DFT results

## polar orthorhombic (space group No. 29) ZrO₂ with Ca on 3.12% of cation sites, compensating V_O on 1.56% and uncompensated V_O on 3.12% of O sites, fully relaxed, single Zr₃₁CaO₆₁ SQS
HSE06 on r²SCAN+rVV10 geometries results
remark: not checked against measurements
computed energy band gap (counting any defect levels): 2.08 eV

## K/Nb co-doped perovskite BaTiO₃ (4 K_Ba + 4 Nb_Ti per 8 f.u.), one SQS, stress-free, space group Cc
DD-PBE0 on r²SCAN+rVV10 geometries results
remark: not checked against measurements
computed energy band gap: 3.16 eV

## Pca2₁ ZrO₂ with Ge on 3.12% and Sn on 3.12% of the cation sites, fully relaxed, single Zr₃₀GeSnO₆₄ SQS
r2SCAN meta-GGA results
remark: not checked against measurements
computed energy band gap (counting any defect levels): 4.24 eV

## antipolar o-Hf₀.₅Zr₀.₅O₂ (Pbca) with 3.12% of cation sites occupied by Ba and 6.25% by Ta, fully relaxed, single Zr₁₅Hf₁₄Ta₂BaO₆₄ SQS
DFT-LDA results
remark: not checked against measurements
computed energy band gap (counting any defect levels): 3.21 eV

## antipolar orthorhombic (Pbca) ZrO2 with Al on 12.5% of the cation sites and compensating vacancies on 3.12% of the O sites, with the dopants filling adjacent cation planes in turn, normal to the polar phase's a axis, Zr₂₈Al₄O₆₂ supercell, zero stress
r²SCAN+rVV10 results
remark: not checked against measurements
computed energy band gap (counting any defect levels): 3.96 eV

## anatase TiO2 with 1 Gd for Ti and 1 F for O in 16 formula units, lowest arrangement found, stress-free, space group Pm
DD-PBE0 on r²SCAN+rVV10 geometries results
remark: not checked against measurements; functionals give different space groups; 4f levels left out
computed energy band gap: 3.60 eV

## rutile TiO₂ with 1 Ti replaced by Ga and 1 by P in a supercell of 16 formula units, minimum-energy configuration among those examined, symmetry P1, at zero applied stress
DD-PBE0 on r²SCAN+rVV10 geometries results
remark: not checked against measurements; the rutile cell can't hold a distortion that may lower it
computed energy band gap: 3.33 eV

## Sr/Ta co-doped orthorhombic Pbcn HfO₂ with 3.12% Sr and 6.25% Ta on the cation sites, fully relaxed, single Hf₂₉Ta₂SrO₆₄ SQS
HSE06 on r²SCAN+rVV10 geometries results
remark: not checked against measurements
computed energy band gap (counting any defect levels): 5.81 eV

## van der Waals homobilayer of MgBr₂ (twist angle θ = 0°, AbC BcA stacking), stacking notation starts at the bottom, capitals mark anions
DFT-LDA results
remark: not checked against measurements
computed energy band gap: 4.59 eV

## Mg-Hf co-doped h-BN-like AlN (8.33% Mg, 8.33% Hf of cation sites), constrained to be planar, in-plane cell vectors of the wurtzite phase's (0001) plane scaled by +2% biaxial strain, one special quasi-random Al₄₀Mg₄Hf₄N₄₈ cell
r²SCAN+rVV10 results
remark: the same calculation in HSE06 missed its lab check
computed energy band gap (counting any defect levels): 2.38 eV

## Pca2₁ HfO₂ with Y on 12.5% and W on 6.25% of the cation sites, at zero stress, one Hf₂₆Y₄W₂O₆₄ SQS realization, spatially uniform switching, roles of polar and spacer layers exchanged
HSE06 on r²SCAN+rVV10 geometries results
remark: another path to the same state is lower
computed energy band gap (at the transition state): 4.10 eV

## 180°-twisted heterobilayer of MgCl₂ atop SnS₂ with the stacking sequence AbC AcB, stacking listed bottom to top, anions in uppercase, layers strained to a common in-plane lattice constant
rev-vdW-DF2 with spin-orbit coupling results
remark: not checked against measurements
computed energy band gap: 1.49 eV

## Sr/Zr co-doped BaTiO₃ perovskite (2 Sr replacing Ba and 2 Zr replacing Ti per 8 f.u.), one special quasirandom structure, stress-free, monoclinic Cm
HSE06 on r²SCAN+rVV10 geometries results
remark: not checked against measurements
computed energy band gap: 3.96 eV

## Sc-doped antipolar orthorhombic Pbca Hf₀.₅Zr₀.₅O₂ with 12.5% Sc on the cation sites and 3.12% charge-compensating O vacancies on the O sites, Hf₁₄Zr₁₄Sc₄O₆₂ SQS supercell, one configuration, matched to the polar phase's (001) plane at 0% biaxial strain, own lowest-energy orientation
HSE06 on r²SCAN+rVV10 geometries results
remark: not checked against measurements
computed energy band gap (counting any defect levels): 5.28 eV

## parallel bilayer of GaSe-type AlSe on GaSe in AbbA BccB stacking, stacking listed bottom to top, anions in uppercase, layers strained to a common in-plane lattice constant
r²SCAN+rVV10 results
remark: not checked against measurements
computed energy band gap: 1.92 eV

## layered hexagonal polymorph of Al₀.₇₅Sc₀.₂₅N (kept unbuckled) containing 8.33% silicon in its cation sublattice and 8.33% carbon in its anion sublattice, fully relaxed, single Al₃₂Sc₁₂Si₄C₄N₄₄ SQS
HSE06 on r²SCAN+rVV10 geometries results
remark: this method missed its lab check
computed energy band gap (counting any defect levels): 2.54 eV

## ZrSSe (S-Zr-Se from the bottom) on ZrSe₂ bilayer in AbC AbC stacking, stacking listed bottom to top, anions in uppercase, layers strained to a common in-plane lattice constant
HSE06 on r²SCAN+rVV10 geometries results
remark: not checked against measurements
computed energy band gap: 1.07 eV

## polar orthorhombic (Pca21) HfO2 with Sn on 6.25% of the cation sites, clamped to the polar phase's (001) plane at 0% biaxial strain, in its own lowest orientation, one quasi-random Hf30Sn2O64 cell
HSE06 on r²SCAN+rVV10 geometries results
remark: not checked against measurements
computed energy band gap (counting any defect levels): 5.58 eV

## Ce-doped antipolar orthorhombic Pbca Hf₀.₅Zr₀.₅O₂ with 12.5% of the cation sites occupied by Ce, Hf₁₄Zr₁₄Ce₄O₆₄ SQS supercell, one configuration, matched to the polar phase's (111) plane at -2% biaxial strain, own lowest-energy orientation
DFT (PBEsol) results
remark: not checked against measurements
computed energy band gap (counting any defect levels): 2.21 eV

## GaN:Gd (33.3 cat%), layered hexagonal structure with the layers fixed flat, in-plane cell vectors of the wurtzite phase's (0001) plane scaled by 0% biaxial strain, one special quasi-random Ga₃₂Gd₁₆N₄₈ cell
DFT (PBEsol) results
remark: the same calculation in HSE06 missed its lab check; 4f levels left out
computed energy band gap (counting any defect levels): 1.21 eV

## polar orthorhombic (Pca21) Hf₀.₅Zr₀.₅O₂ with Lu on 6.25% of the cation sites and compensating vacancies on 1.56% of the O sites, Hf₁₅Zr₁₅Lu₂O₆₃ SQS supercell, one configuration, matched to the polar phase's (111) plane at -2% biaxial strain, own lowest-energy orientation
r2SCAN meta-GGA results
remark: not checked against measurements
computed energy band gap (counting any defect levels): 3.86 eV

## Hf₀.₅Zr₀.₅O₂:Se in the polar Pca21 orthorhombic phase, 3.12% anion-site substitution, 0 GPa, one Hf₁₆Zr₁₆O₆₂Se₂ quasirandom supercell, spatially uniform +P to −P switching, cross-plane oxygen motion through Pbcm
HSE06 on r²SCAN+rVV10 geometries results
computed energy band gap (at the transition state): 3.26 eV

## non-polar orthorhombic (Pbcn) HfO2 with N on 3.12% of the anion sites and F on 3.12% of the anion sites, Hf₃₂O₆₀N₂F₂ supercell, zero stress
HSE06 on r²SCAN+rVV10 geometries results
remark: not checked against measurements
computed energy band gap (counting any defect levels): 5.54 eV

## Ca-Zr co-doped wurtzite AlN with 8.33% Ca and 8.33% Zr on the cation sites, (0001) film, εxx = εyy = +2%, single SQS cell (Al₄₀Ca₄Zr₄N₄₈), lowest unconstrained switching pathway found, 48 f.u. switched
HSE06 on r²SCAN+rVV10 geometries results
computed energy band gap (at the transition state): 3.54 eV

## ZrO₂ in the tetragonal P42/nmc structure with Sc replacing 12.5% of the cations, charge-balanced by vacancies on 3.12% of the O sites, Zr₂₈Sc₄O₆₂ SQS supercell, one configuration, matched to the polar phase's (111) plane at -2% biaxial strain, own lowest-energy orientation
HSE06 on r²SCAN+rVV10 geometries results
remark: not checked against measurements
computed energy band gap (counting any defect levels): 5.60 eV

## layered hexagonal (held flat) AlN with Y on 25% of the cation sites, with the dopants confined to every second basal plane, stress-free, Al36Y12N48 cell
r²SCAN+rVV10 results
remark: the same calculation in HSE06 missed its lab check
computed energy band gap (counting any defect levels): 2.15 eV

## MoSi₂N₄/MoSi₂N₄ bilayer at 0° twist in AbBcBbA BcCaCcB registry, out-of-plane pressure of 8 GPa, stacking labeled bottom to top, anions in uppercase
r²SCAN+rVV10 results
remark: not checked against measurements
computed energy band gap: 1.44 eV

## layered hexagonal polymorph of Al₀.₇₅Sc₀.₂₅N (kept unbuckled) containing 4.17% hafnium in its cation sublattice and 4.17% carbon in its anion sublattice, fully relaxed, single Al₃₄Sc₁₂Hf₂C₂N₄₆ SQS
DFT-LDA results
remark: the same calculation in HSE06 missed its lab check
computed energy band gap (counting any defect levels): 1.17 eV

## Zn-Ti co-doped wurtzite AlN with 8.33% Zn and 8.33% Ti on the cation sites, (0001) film, εxx = εyy = +2%, single SQS cell (Al₄₀Zn₄Ti₄N₄₈), lowest unconstrained switching pathway found, 48 f.u. switched
HSE06 on r²SCAN+rVV10 geometries results
computed energy band gap (at the transition state): 2.80 eV

## t-phase HfO₂ (space group P42/nmc) with 3.12 cation% La and 3.12 cation% P, fully relaxed, single Hf₃₀LaPO₆₄ SQS
HSE06 hybrid DFT results
remark: not checked against measurements; the tetragonal cell is distorted, and is tetragonal only on average
computed energy band gap (counting any defect levels): 6.26 eV

## HfO₂ in the tetragonal P42/nmc structure with Sc replacing 12.5% of the cations, charge-balanced by vacancies on 3.12% of the O sites, Hf₂₈Sc₄O₆₂ SQS supercell, one configuration, matched to the polar phase's (001) plane at 0% biaxial strain, own lowest-energy orientation
DFT-LDA results
remark: not checked against measurements; the tetragonal cell is distorted, and is tetragonal only on average
computed energy band gap (counting any defect levels): 4.17 eV

## polar orthorhombic (Pca21) HfO₂ with Gd on 6.25% of the cation sites and compensating vacancies on 1.56% of the O sites, (111) thin film under -3% biaxial strain, one quasirandom Hf₃₀Gd₂O₆₃ supercell
r²SCAN+rVV10 results
remark: not checked against measurements; 4f levels left out
computed energy band gap (counting any defect levels): 3.73 eV